Computed values

Crystal	Space group	System	Theory	Remark	Result
gaseous HSO2	-	name: hydridodioxosulfur	PBE0-D3(BJ)//ωB97X-D3(BJ)	this method's mean absolute error is over its lab check's limit	electron affinity (adiabatic) 2.40 eV
the aqueous equilibrium [Ag(H2O)5]⁺ + C3H4N2 ⇌ [Ag(C3H4N2)(H2O)2]⁺ + 3 H2O	-	ligand, in any protonation state: imidazole	ωB97M-V/C-PCM//B3LYP-D4 with no outer waters	the same calculation in ωB97M-V/SMD missed its lab check; a structure keeps a stray imaginary mode	log K for binding at 25 °C 4.7
reaction AlH3(N(CH3)3)* → AlH2(N(CH3)3)* + H* on Al/Sc-terminated Al3Sc(111) precovered with 6.9 Cl per nm²	-	1.16 nm² cell	rev-vdW-DF2	this method missed its lab check on clean surfaces' barriers	transition-state energy referenced to the vapor-phase reactant -0.98 eV
amorphous InGaZnO4 (cooled at 3 K/ps)	-	O atom (bonded to 1 In and 2 Ga; 3.15 Å from the defect) at interstitial H (charge +1; as a hydroxyl; nearest metals Zn at 2.4 Å, In at 2.6 Å, In at 2.7 Å, In at 2.8 Å and In at 2.8 Å)	LAK on r2SCAN geometries	such values missed their lab check; a learned potential made the glass	electric quadrupole coupling constant C_Q of the O-17 nucleus 4.11 MHz
2H-WS2	P63/mmc	interstitial N, in the growth that favours it most, with chemical potentials relative to the elements of -1.03 eV for N	r2SCAN+rVV10 with HSE06 band edges	a lower state may be missing; not checked against measurements	E_f(q = +1, EF = E_VBM) 3.85 eV; E_f(q = 0, EF = E_VBM) 3.65 eV; E_f(q = -1, EF = E_VBM) 4.31 eV; defect formation energy at mid-gap 3.52 eV
single hafnium adatom on suspended monolayer MoTe2 (1H polytype) without defects	-	-	r2SCAN+rVV10	not checked against measurements; the top is a crossing of two electronic states; a trap on the path costs more to leave; assumes that the spin changes freely	ΔE‡ for passage through the sheet, relative to the landing site 0.39 eV
hydroxylated monoclinic ZrO2(-111), with 4.5 bridging OH per nm²	-	reaction Ru(chd)(CO)3 → Ru(chd)(CO)2* + CO (Ru(chd)(CO)3 = tricarbonyl(1,3-cyclohexadiene)ruthenium), 1.33 nm² cell, gas at 10 Pa	transition-state theory on r2SCAN+rVV10	this method missed its lab check on sticking probabilities	activation energy of the reaction from the adsorbed state, from the local Arrhenius slope at 250 °C 1.30 eV; log₁₀ of the Arrhenius prefactor for the surface reaction starting from the adsorbed state, in s⁻¹, at 250 °C 12.8; decadic logarithm of the rate coefficient in s⁻¹ for reaction out of the adsorbed state at 250 °C 0.2; log10 of the reverse rate constant in s⁻¹ at 250 °C 7.6; log10 γ (γ = reaction probability per collision) at 250 °C -10.6
otherwise H-covered Si(110)	-	band of the bend of H bonded to two Si (one mode per cell) at the reacting site after the step SiH3* → SiH* + H2(g) (at two bonded surface atoms (Ge-SiH3 and Ge-H)), 1.3 nm² cell	DFT (PBEsol)	the product may have lower forms	harmonic frequency 682 cm-1
amorphous indium-gallium oxide (3:1 In:Ga)	-	Ga atom (bonded to 5 O; 2.79 Å from the defect) at interstitial H (charge -1; as a hydroxyl; nearest metals In at 2.6 Å, In at 2.6 Å, In at 2.7 Å, Ga at 2.8 Å and Ga at 2.9 Å)	LAK on r2SCAN geometries	such values missed their lab check; a learned potential made the glass; it may ionize in a larger cell; metals trap two of the electrons, and in HSE06 such forms are almost never as stable as charge +1	nuclear quadrupole coupling constant C_Q of ⁷¹Ga 10.8 MHz
beta-Si3N4	P63/m	Mg on Si's site next to a vacancy of N, charge 0, spin 1/2, on the N site with 3 Si at a mean 1.73 Å, about Cs symmetry, nucleus: Si with 3 N at 1.69 Å, 3.42 Å from the atom with the most spin	PBEsol on HSE06 geometries	this charge is never the stable one; the isotropic part lacks core polarization	isotropic ²⁹Si hyperfine parameter A_iso -139 MHz; anisotropic ²⁹Si hyperfine constant b (A∥ = a + 2b) -17.7 MHz
a-SiO2 slab with 4.1 surface OH per nm²	-	reaction O-[C3H9Si]* + AlEt3 → O-AlEt2* + [C3H9Si]Et (AlEt3 = triethylaluminium) at a full inhibitor layer of (dimethylamino)trimethylsilane (bound by SiMe3(NMe2) + H* → SiC3H9* + C2H7N; 2.8 per nm²), 1.45 nm² cell	ωB97M-V//r2SCAN+rVV10	not checked against measurements; one patch of a glass that a learned potential made; the slab has a lower form	transition-state energy referenced to the reactants at infinite separation 1.04 eV; activation barrier relative to the adsorbed state 1.84 eV; reaction energy to the adsorbed products, relative to the separated reactants -1.95 eV; reaction energy from the separated reactants to the separated products -1.36 eV
reaction Ru(C6H6)(chd)* + O* → Ru(chd)* + cyclo[CH(O)CHCHCHCHCH]* on Ru(10-15)	-	chd: 1,3-cyclohexadiene	r2SCAN+rVV10//rev-vdW-DF2	the same calculation in rev-vdW-DF2 missed its lab check; an earlier saddle may be higher	reaction barrier referenced to the separately adsorbed reactants 2.46 eV
an isolated pair of neutral Ne and Mg atoms	-	lowest electronic state found, relative to the separate atoms	scalar-relativistic Hartree-Fock	not checked against measurements	V(r = 0.1 Å) 9086.3 eV; V(r = 0.125 Å) 6384.5 eV; V(r = 0.15 Å) 4724.7 eV; V(r = 0.2 Å) 2856.6 eV; V(r = 0.25 Å) 1845.7 eV; V(r = 0.3 Å) 1229.7 eV
the 180° domain wall on (11-20) in wurtzite CuBr	-	the armchair inversion boundary, at -3% biaxial strain across the polar axis	r2SCAN+rVV10	-	mean bond distance around Cu atoms in the domain interior 2.416 angstrom; mean Cu bond length at the domain wall 2.444 angstrom
Ti_Cu at the (101)[010] symmetric tilt grain boundary in θ-CuAl2	-	one solute atom per 0.92 nm²	DFT (r2SCAN)	not checked against measurements; a lower structure of the clean boundary exists; the solute relaxes over 1 Å off that site	solute binding energy at the most stable site relative to a substitutional site in bulk CuAl2, negative if bound -0.43 eV
single gas-phase pair of neutral Sc and Bi atoms	-	lowest electronic state found, head-on collision, by centre-of-mass energy	scalar-relativistic ωB97M-V	not checked against measurements	turning-point distance for a collision energy of 300 eV 0.904 angstrom; turning-point distance for a collision energy of 1000 eV 0.652 angstrom; turning-point distance for a collision energy of 3000 eV 0.4612 angstrom